First-principles data

Compound	Symmetry	Method	Result
CdGaBO₄	#62	DFT-HSE06	computed band gap 4.28 eV
NaRhSe₂	#166	r2SCAN+rVV10	volume 20.0 Å³ per atom